Computed values

La$_{3}$InSn$_{3}$ (#12) by r2SCAN => mean Bader atomic volume of lanthanum 26.4 Å3, mean Bader atomic volume of indium 28.6 Å3, mean Bader atomic volume of tin 35.9 Å3
HfNbN$_{2}$ (#57) by r2SCAN => mean Bader atomic volume of hafnium 11.0 Å3, mean Bader atomic volume of niobium 12.1 Å3, mean Bader atomic volume of nitrogen 10.7 Å3
GdLuCu$_{2}$O$_{2}$Te$_{2}$ (#99) by r2SCAN => mean Bader atomic volume of gadolinium 15.8 Å3, mean Bader atomic volume of lutetium 13.6 Å3, mean Bader atomic volume of copper 14.0 Å3, mean Bader atomic volume of oxygen 12.8 Å3, mean Bader atomic volume of tellurium 32.4 Å3
AsS (#12) by r2SCAN+rVV10 => mean Bader atomic volume of arsenic 22.0 Å3, mean Bader atomic volume of sulfur 26.6 Å3
Zr3Mn2Au (P4/mmm) by r2SCAN => mean Bader atomic volume of zirconium 17.0 Å3, mean Bader atomic volume of manganese 20.0 Å3, mean Bader atomic volume of gold 24.6 Å3
VRh$_{2}$Pt (#123) by r2SCAN => mean Bader atomic volume of vanadium 9.1 Å3, mean Bader atomic volume of rhodium 14.7 Å3, mean Bader atomic volume of platinum 17.0 Å3
Rb$_{6}$SeI$_{2}$Cl$_{2}$ (#12) by r2SCAN+rVV10 => mean Bader atomic volume of rubidium 30.5 Å3, mean Bader atomic volume of selenium 55.1 Å3, mean Bader atomic volume of iodine 63.4 Å3, mean Bader atomic volume of chlorine 41.0 Å3
Bi$_{2}$MgTiO$_{6}$ (#14) by r2SCAN => mean Bader atomic volume of bismuth 16.5 Å3, mean Bader atomic volume of magnesium 4.6 Å3, mean Bader atomic volume of titanium 6.8 Å3, mean Bader atomic volume of oxygen 12.7 Å3